Calculated properties

crystal & case & theory & remark & transition level above valence band of monolayer MoS2 (+1/-1) [eV] \\
\hline
H_i near the a-HfO2/1L-MoS2 interface & amorphous HfO2 layer, 0.2 Å away from interface 1, bonded to 1 oxygen when the charge is +1 and to 1 hafnium when it is -1 & HISS & one site in one model; one charge is only metastable; the same calculation in HSE06 missed its lab check & 2.91 \\